Computed values

| crystal | case | method | remark | onset of the O K-edge absorption (where the cross-section reaches 0.25 Mb) [eV] | centroid of the O K-edge absorption (over 528 to 548 eV) [eV] | peak energy of the O K-edge absorption (1st of 4 peaks) [eV] | peak energy of the O K-edge absorption (2nd of 4 peaks) [eV] | peak energy of the O K-edge absorption (3rd of 4 peaks) [eV] | peak energy of the O K-edge absorption (4th of 4 peaks) [eV] |
|---|---|---|---|---|---|---|---|---|---|
| am-InGaZnO$_{4}$ | O atom (of a hydroxyl; neighbours In at 2.09 Å (which has 5 O), Zn at 2.09 Å (4 O), In at 2.27 Å (6 O); H at 1.001 Å; 1.0 Å from the defect) at interstitial H (charge +1; as a hydroxyl; nearest metals In at 2.4 Å, In at 2.7 Å, Zn at 2.8 Å, Ga at 2.8 Å and In at 2.9 Å), spectrum broadened by 1 eV, photon energies calibrated using the experimental ZnO peak | LAK with a full core hole on r2SCAN geometries | such values missed their lab check; a learned potential made the glass | 533.46 | 539.50 | 537.3 | 538.7 | 542.5 | 546.5 |